Task: estimate the result of a mean-field microkinetic model on rev-vdW-DF2 (worse than guessing on published processes) for thermal ALD of tungsten films on W(110) from WO2Cl2, with HCHO as the second reactant (doses: 10 Pa for 2 s then 100 Pa for 10 s, with 5 s purges) (remark: this model missed its lab check; saturation is unsure, as dense layers rebuild the surface; no growth of W; that may be false, as this functional puts deposition too far uphill).
Answer: net W GPC at 400 °C 0.00 atoms/nm²